r2SCAN meta-GGA gives CaPd9Sb2 [P4/mmm] a volume of 16 Å³ per atom.
r2SCAN meta-GGA predicts that Mn2FeIrP2 [Pmc21] has a net magnetic moment of 0.0 μB per atom.
r2SCAN meta-GGA predicts that Y2Bi2O7 [Fd-3m] has a formation energy of -2.3 eV per atom.
r2SCAN meta-GGA gives ZrCoIrGa [F-43m] a states at Fermi level with spin-orbit coupling of 0.28 per eV per atom.
r²SCAN+U predicts that CoFeCrO4 [P41] has an energy above hull of 11 meV/atom and a density of 5.26 g/cm³.
r2SCAN meta-GGA predicts that SmRh4B4 [P42/nmc] has a mean Bader basin volume (Sm) of 15.5 Å³, a mean Bader basin volume (Rh) of 14.7 Å³ and a mean Bader basin volume (B) of 7.9 Å³.
r2SCAN meta-GGA gives Pd12SnBi3 [P4/mmm] a states at the Fermi level of 0.69 per eV per atom.
r2SCAN meta-GGA gives LaCeCu2Ge2 [P-3m1] an interband ε2 (3 eV) of 12 and an interband ε2 (5 eV) of 10.